According to r2SCAN-D4//ωB97X-D3(BJ), the gas-phase dissociative electron attachment e⁻ + Ru(CO)4(PH3) → Ru(CO)4⁻ + PH3 (remark: not checked against measurements) has a thermochemical threshold energy at 0 K of -0.87 eV.
At the r2SCAN-D4//ωB97X-D3(BJ) level, the gas-phase dissociative ionization e⁻ + GaBr3(NCMe) → GaBr2(NCMe)⁺ + Br + 2 e⁻ (NCMe: acetonitrile) (remark: not checked against measurements) shows a thermochemical threshold energy at 0 K of 10.01 eV.
At the PBE0-D3(BJ)//ωB97X-D3(BJ) level, the gas-phase dissociative electron attachment e⁻ + GeFI → GeF⁻ + I (remark: not checked against measurements) shows a thermochemical threshold energy at 0 K of 1.89 eV.
At the CCSD(T)//ωB97X-D3(BJ) level, the gas-phase dissociative electron attachment e⁻ + CCl2Br → CClBr + Cl⁻ (remark: not checked against measurements) shows a thermochemical threshold energy at 0 K of -0.72 eV.